According to r²SCAN, ZnIn2O4 in Pnma (at 300 K) has a frequency below which heat is carried in 100 nm grains (50%) of 78 cm-1 and a frequency below which heat is carried in 100 nm grains (90%) of 192 cm-1.

According to r²SCAN, rhombohedral Mg2MnCr3S8 in R-3m (at a temperature of 300 K) has a frequency below which heat is carried in 100 nm grains (50%) of 75 cm-1 and a frequency below which heat is carried in 100 nm grains (90%) of 218 cm-1.

At the r²SCAN level, tetragonal ZnInAlS4 in I-4 (at a temperature of 600 K) shows a frequency below which heat is carried in 100 nm grains (50%) of 52 cm-1 and a frequency below which heat is carried in 100 nm grains (90%) of 84 cm-1.

At the r2SCAN+rVV10 level, rhombohedral TlDySe2 in R-3m (at a temperature of 600 K) shows a frequency below which heat is carried in 100 nm grains (50%) of 52 cm-1 and a frequency below which heat is carried in 100 nm grains (90%) of 146 cm-1.